Experiment gives unstrained B2 V1 (P6/mmm) a Debye temperature of 810 K (calorimetric, low temperature, acoustic modes only convention, low-temperature heat capacity). r2SCAN gives hexagonal B2 V1 (space group P6/mmm) (fixed TaB2 cell) an elastic-constant Debye temperature T_D of 904.2 K.

LDA predicts that tetragonal O6 Pb2 Sn1 Zr1 (space group P4mm) has an atomic volume of 14 Å3/atom.

PBEsol gives tetragonal O6 Sn1 Sr2 Zr1 (space group P4/m) (under biaxial strain of +1% in the (110) plane, other dimensions fixed) a reciprocal of the direction-averaged inverse hole effective mass of 1.148 mₑ, a strain energy of 2.970 meV per atom and a mean in-plane normal stress in the tension-positive convention of 3.796 GPa.

PET-OMat-S (machine-learned potential) gives monoclinic Hf1 O6 V2 (space group C2) a lowest ω_opt(Γ) (< 0 if imaginary) of 54.37 1/cm.

PBE gives ScCrMn (space group Amm2) a heat of formation of 0.0 eV atom⁻¹.

TPSS predicts that tetragonal PbTiO3 (space group P4mm) (ε_biax = -1% in the (110) plane) has a theoretical band-gap energy of 1.7 eV.

PBE predicts that beta-PtTi has a D(E) averaged from about 0.2 eV below to about 0.2 eV above E_F of 1.463 states/eV per atom and a Fermi velocity averaged over the Fermi surface of 3.786 10⁵ m/s.

LDA predicts that monoclinic ordered Al0.25Ga0.75As (space group Pm) has an atomic volume of 22 Å3/atom.

PBEsol predicts that monoclinic Co1 Ni1 Pt2 (space group Cm) (-1% uniaxial strain parallel to [100]) has a unit cell dimension a of 8.704 Å, a lattice parameter b of 2.672 Å, a c of 4.523 Å, a ρ of 16.33 g cm⁻³, a mean nearest-neighbour distance of 2.568 Å and a shortest Co–X distance (X in the first shell) of 2.566 Å.

PBE gives rhombohedral ordered In0.5Ga0.5AlO3 (space group R3) (under uniaxial strain of +4.5% in the [1-100] direction, other dimensions fixed) a mean nearest-neighbour distance of 1.946 Å, a shortest O–X distance (X in the first shell) of 1.886 Å and a longest O bond length in the first coordination shell of 2.271 Å.

PBEsol predicts that monoclinic B2 Fe1 Ni1 (space group P2/c) has a magnetic moment of 0.1 μ_B/atom.

GFN1-xTB (tight binding) predicts that orthorhombic Nb1 O8 Ti3 (space group Immm) (ε_biax = -1.5% in the (001) plane) (remark: doubtful: the average over energy may be far from the value at the Fermi level itself, and can even change the other way) has a D(E) averaged from about 0.4 eV below to about 0.4 eV above E_F of 0.390 states/eV per atom.

PBEsol predicts that Tl2Te5 (space group I4/m) has an atomic volume of 33 Å3/atom.

MACE-MPA-0 (machine-learned potential) predicts that TiNbN2 (space group Imma) has a polycrystalline transverse sound velocity of 4.193 km s⁻¹ and an elastic-constant Debye temperature T_D of 643.5 K.

CHGNet 0.3.0 (machine-learned potential) predicts that O3-NaScO2 (space group R-3m) (+1.5% biaxial strain in the (0001) plane) has a strain energy of 3.831 meV per atom and a mean in-plane normal stress in the tension-positive convention of 3.191 GPa.

PBE gives CuAu-ordered GaAs0.5P0.5 (ε_biax = +3% in the (001) plane) an atomic volume of 23 Å3/atom.